[r²SCAN] U5Ge3C (space group P63/mcm): average volume per atom = 21.7 Å3/atom
[r²SCAN] BaFeCoAs2 (space group I-4m2): largest site-resolved magnetic moment = 2.88 μ_B, saturation magnetization = 0.00 T, abs(P(EF)) = 0.0 %
[r²SCAN] tetragonal SrN₂ (space group I4/mmm): E_form = -0.65 eV atom⁻¹
[PBEsol] BaCaMn2O6 (space group C2221): average volume per atom = 11.6 Å3/atom
[HSE06] rhombohedral LuLiSe₂ (space group R-3m): calculated direct band gap = 3.88 eV
[r2SCAN+U] orthorhombic Ni₃B₂O₆ (space group Pnnm): compression modulus = 168 GPa
[r2SCAN+U] rhombohedral TiCoF₆ (space group R-3): average volume per atom = 13.1 Å3/atom
[r²SCAN] cubic CoMgYH₆ (space group F-43m): calculated bandgap = 0.10 eV